Computed values

CrPt₉Sn₂ in #123 was studied in r2SCAN, where its saturation magnetic polarisation Js equals 0.20 T and its degree of spin polarisation at the Fermi energy equals 51 %.
SrNiRhP₂ in #119 was studied in r2SCAN, where its absorption cross section per unit volume of a small sphere in water from 400 to 700 nm equals 26 μm²/μm³ and its absorption cross section per unit volume of a small sphere in water from 700 to 1350 nm equals 9.2 μm²/μm³.
Within r2SCAN, Sc₃CuSe in #63 is found to have a bulk resistivity times mean free path along the axis where the product is largest of 36.7 ×10⁻¹⁶ Ω m².
NiAs-type BeTe in P63/mmc was studied in r2SCAN, where its absorption cross section per unit volume of a small sphere in water from 400 to 700 nm equals 6.6 μm²/μm³ and its absorption cross section per unit volume of a small sphere in water from 700 to 1350 nm equals 0.34 μm²/μm³.
LiV(HPO₄)₂ in #18 was studied in r2SCAN+U, where its conduction-band effective mass equals 3.90 m₀.
Within r2SCAN+rVV10, C₁₆H₁₆N₂O₂S₂ in #15 is found to have an absolute value of the nuclear quadrupole coupling constant of nitrogen of 4.84 MHz, a maximum nitrogen nuclear quadrupole resonance (NQR) frequency of 3.65 MHz, an electric field gradient Vzz at S of -24.3 ×10²¹ V/m², a ηQ(S) of 0.82, an absolute value of the nuclear quadrupole coupling constant of sulfur of 40.8 MHz and a maximum sulfur nuclear quadrupole resonance (NQR) frequency of 22.5 MHz.
Within r2SCAN, Co₄Zn₃ in #139 is found to have a Bader partial charge averaged over Co sites of -0.04 e and a Bader partial charge averaged over Zn sites of 0.05 e.
Ca₂ScPt₄Al₃ in #115 was studied in r2SCAN, where its absorption cross section per unit volume of a small sphere in water from 400 to 700 nm equals 26 μm²/μm³ and its absorption cross section per unit volume of a small sphere in water from 700 to 1350 nm equals 5.6 μm²/μm³.
Ni5GeS2 in I4/mmm was studied in r2SCAN+rVV10, where its dNN(Ni–S) equals 2.19 Å, its dNN(Ni–Ge) equals 2.50 Å and its Ni–Ni nearest-neighbor distance equals 2.50 Å.
Within r2SCAN+U, TlBaVF₆ in #156 is found to have a ⟨V_Bader⟩(Tl) of 24.1 Å³, a ⟨V_Bader⟩(Ba) of 23.1 Å³, a ⟨V_Bader⟩(V) of 7.7 Å³ and a ⟨V_Bader⟩(F) of 13.3 Å³.
YCo₂RhB in #123 was studied in r2SCAN, where its logarithmic volume derivative of the magnetic moment equals 4.01 and its bulk modulus B equals 133 GPa.
Within r2SCAN+rVV10, Y₂ZrTe₄ in #12 is found to have a density of states at the Fermi energy including spin-orbit interaction of 0.18 per eV per atom.
Mn₇(PO₄)₆ in #2 was studied in r2SCAN+U, where its elastic constant C44 equals 28.7 GPa, its elastic constant C55 equals 47.6 GPa, its elastic constant C66 equals 39.1 GPa, its elastic constant C14 equals -19.1 GPa, its elastic constant C15 equals 8.1 GPa and its elastic constant C16 equals 1.0 GPa.
Within HSE06, SrLaCoO₄ in #107 is found to have a computed min. direct gap of 2.98 eV and a computed band gap with SOC of 2.71 eV.
Within r2SCAN, YRh₃In₂ in #164 is found to have a dNN(Rh–In) of 2.71 Å and a dNN(Y–Rh) of 2.84 Å.
Hf₂CuSb₃ in #115 was studied in r2SCAN, where its optical dielectric constant (real part, 633 nm) equals -1.8 and its absorptive part ε2 of the complex permittivity for 633 nm light equals 18.
Rb₃ScV₂O₈ in #164 was studied in r2SCAN, where its energy offset between the first and second valence bands equals 0.00 eV.
ZrTaCu in #129 was studied in r2SCAN, where its formation energy equals -0.05 eV atom⁻¹.
Within r2SCAN, Ni3Sn-type Ti₃In is found to have a bulk elastic modulus of 116 GPa.
Within r2SCAN, Sc₄Ir₂Pd in #166 is found to have a density of states at the Fermi energy including spin-orbit interaction of 0.56 per eV per atom.
Within r2SCAN+rVV10, C₁₃H₁₁F₆N₄P in #11 is found to have a b-axis electron effective mass of 11 m₀ and a me* (4° from [001]) of 32 m₀.
Fr₅AgSb₂ in #166 was studied in r2SCAN+rVV10 shifted to the HSE06 gap, where its long-wavelength index of refraction equals 2.76, its ion-clamped dielectric constant equals 7.63, its refractive index n (λ = 589 nm) equals 3.71, its birefringence Δn at long wavelengths equals 0.218, its birefringence Δn at 589 nm equals 0.917 and its direct absorption onset at α = 1 μm⁻¹ equals 1.56 eV.
ordered Hf₀.₅Ti₀.₅NiCuAl in #115 was studied in r2SCAN, where its L* (CIELAB colour) equals 71, its a* coordinate in CIELAB color space equals -1, its CIE 1976 b* coordinate equals -2 and its CIELAB chroma C* equals 2.
Within r2SCAN+rVV10, BaCaNi in #11 is found to have a spectral position of the reflectivity minimum of 540 nm and a R at the reflectance dip of 47 %.